DFT results

SnSb2Te4 [C2/m] by DFT (PBE) (remark: doubtful: the cells may differ in a second way, such as a distortion that only some of them made, so their differences needn't come from the stated change) => N(E) within ~0.4 eV of EF 0.412 states/eV per atom
InGa4As5 [R3m] by PET-OMat-S (machine-learned potential) => bulk modulus B0 56 GPa
InY2AlN4 [P3m1], (11-20) surface, 7.2 Å film by DFT (PBEsol) => CBM depth below vacuum 2.6 eV
CrOCl [Pmmn], nanosheet, 1 layer by HSE06 hybrid DFT => maximum atom-resolved spin moment 2.910 μB
WHfSTe3, Ta substituting for Hf in a sheet, 16.7% Ta by DFT (PBE) => N(E) within ~0.4 eV of EF 0.506 states/eV per atom
CaLi2, (10-10) film, about 11 Å thick, with Sr for the outermost Ca by BLYP => N(E) within ~0.2 eV of EF 0.791 states/eV per atom
WMoO4 [Cm], nanosheet, 1 layer by r2SCAN+D3(BJ) => CBM depth below vacuum 5.5 eV
In2Ga3PAs4 [Cm], Fe replacing Ga (FeGa) (site 2 of 3), 1 in 9 by r2SCAN meta-GGA => a-axis length 7.102 Å, b 4.102 Å, unit cell dimension c 16.92 Å, average bond length at the dopant site (4 nearest neighbors) 2.444 Å, volume change per atom -0.285 %